* gaseous GeMe2(NH2)2, name: diaminodimethylgermane: binary-encounter-Bethe (BEB) theory on Hartree-Fock orbitals with an ωB97M-V threshold (remark: not checked against measurements) total electron-impact ionization cross section at 70 eV 14.2 Å², total electron-impact ionization cross section at 100 eV 13.8 Å², total electron-impact ionization cross section at 200 eV 10.9 Å², total electron-impact ionization cross section at 500 eV 6.36 Å², total electron-impact ionization cross section at 1000 eV 3.84 Å²
* gaseous Al(OiPr), name: isopropoxoaluminium: binary-encounter-Bethe (BEB) theory on Hartree-Fock orbitals with an ωB97M-V threshold (remark: not checked against measurements) total electron-impact ionization cross section at 70 eV 12.4 Å², total electron-impact ionization cross section at 100 eV 12.0 Å², total electron-impact ionization cross section at 200 eV 9.43 Å², total electron-impact ionization cross section at 500 eV 5.50 Å², total electron-impact ionization cross section at 1000 eV 3.33 Å²
* gaseous PH2(SMe), name: (methanethiolato)phosphine: binary-encounter-Bethe (BEB) theory on Hartree-Fock orbitals with an ωB97M-V threshold (remark: not checked against measurements) total electron-impact ionization cross section at 70 eV 10.9 Å², total electron-impact ionization cross section at 100 eV 10.3 Å², total electron-impact ionization cross section at 200 eV 7.74 Å², total electron-impact ionization cross section at 500 eV 4.35 Å², total electron-impact ionization cross section at 1000 eV 2.59 Å²
* gaseous Si(nPr)Cl, name: chloro(propyl)silicon: binary-encounter-Bethe (BEB) theory on Hartree-Fock orbitals with an ωB97M-V threshold (remark: not checked against measurements) total electron-impact ionization cross section at 70 eV 14.6 Å², total electron-impact ionization cross section at 100 eV 13.9 Å², total electron-impact ionization cross section at 200 eV 10.7 Å², total electron-impact ionization cross section at 500 eV 6.14 Å², total electron-impact ionization cross section at 1000 eV 3.68 Å²
* gaseous PMe2(NCO), name: (isocyanato)dimethylphosphine: binary-encounter-Bethe (BEB) theory on Hartree-Fock orbitals with an ωB97M-V threshold (remark: not checked against measurements) total electron-impact ionization cross section at 70 eV 12.8 Å², total electron-impact ionization cross section at 100 eV 12.6 Å², total electron-impact ionization cross section at 200 eV 10.2 Å², total electron-impact ionization cross section at 500 eV 6.04 Å², total electron-impact ionization cross section at 1000 eV 3.68 Å²
* gaseous WI6, name: tungsten hexaiodide: binary-encounter-Bethe (BEB) theory on Hartree-Fock orbitals with an ωB97M-V threshold (remark: not checked against measurements; Hartree-Fock's electronic state may differ from DFT's) total electron-impact ionization cross section at 70 eV 35.1 Å², total electron-impact ionization cross section at 100 eV 32.0 Å², total electron-impact ionization cross section at 200 eV 23.3 Å², total electron-impact ionization cross section at 500 eV 12.8 Å², total electron-impact ionization cross section at 1000 eV 7.53 Å²
* gaseous RuHF, name: fluorohydridoruthenium: binary-encounter-Bethe (BEB) theory on Hartree-Fock orbitals with an ωB97M-V threshold (remark: not checked against measurements; Hartree-Fock's electronic state may differ from DFT's; a ground state's spin is unsure) total electron-impact ionization cross section at 70 eV 5.84 Å², total electron-impact ionization cross section at 100 eV 5.93 Å², total electron-impact ionization cross section at 200 eV 5.10 Å², total electron-impact ionization cross section at 500 eV 3.22 Å², total electron-impact ionization cross section at 1000 eV 2.02 Å²
* gaseous CFClBrI, name: bromochlorofluoroiodomethane: binary-encounter-Bethe (BEB) theory on Hartree-Fock orbitals with an ωB97M-V threshold (remark: not checked against measurements) total electron-impact ionization cross section at 70 eV 13.8 Å², total electron-impact ionization cross section at 100 eV 13.2 Å², total electron-impact ionization cross section at 200 eV 10.3 Å², total electron-impact ionization cross section at 500 eV 5.96 Å², total electron-impact ionization cross section at 1000 eV 3.59 Å²
* gaseous SnCl3(OPh), name: trichloro(phenoxo)tin: binary-encounter-Bethe (BEB) theory on Hartree-Fock orbitals with an ωB97M-V threshold (remark: not checked against measurements) total electron-impact ionization cross section at 70 eV 24.7 Å², total electron-impact ionization cross section at 100 eV 24.1 Å², total electron-impact ionization cross section at 200 eV 19.1 Å², total electron-impact ionization cross section at 500 eV 11.2 Å², total electron-impact ionization cross section at 1000 eV 6.76 Å²
* gaseous PHF, name: fluorohydridophosphorus: binary-encounter-Bethe (BEB) theory on Hartree-Fock orbitals with an ωB97M-V threshold (remark: not checked against measurements) total electron-impact ionization cross section at 70 eV 4.51 Å², total electron-impact ionization cross section at 100 eV 4.45 Å², total electron-impact ionization cross section at 200 eV 3.62 Å², total electron-impact ionization cross section at 500 eV 2.18 Å², total electron-impact ionization cross section at 1000 eV 1.34 Å²
* gaseous Ga(SiMe3)Cl2, name: dichloro(trimethylsilyl)gallium: binary-encounter-Bethe (BEB) theory on Hartree-Fock orbitals with an ωB97M-V threshold (remark: not checked against measurements) total electron-impact ionization cross section at 70 eV 20.4 Å², total electron-impact ionization cross section at 100 eV 19.7 Å², total electron-impact ionization cross section at 200 eV 15.4 Å², total electron-impact ionization cross section at 500 eV 9.09 Å², total electron-impact ionization cross section at 1000 eV 5.55 Å²
* gaseous NO, name: nitric oxide: binary-encounter-Bethe (BEB) theory on Hartree-Fock orbitals with an ωB97M-V threshold (remark: not checked against measurements) total electron-impact ionization cross section at 70 eV 2.58 Å², total electron-impact ionization cross section at 100 eV 2.72 Å², total electron-impact ionization cross section at 200 eV 2.41 Å², total electron-impact ionization cross section at 500 eV 1.54 Å², total electron-impact ionization cross section at 1000 eV 0.967 Å²